{"formula": "underdense amorphous InGaZnO4 of density 5.53 g/cm³", "case": "Zn atom (bonded to 4 O at 1.88 to 2.07 Å), pristine, quenched model 4", "xc": "r²SCAN with semicore states", "remark": "such values missed their lab check; a learned potential made the glass", "⁶⁷Zn quadrupole coupling constant (C_Q) [MHz]": 29.2}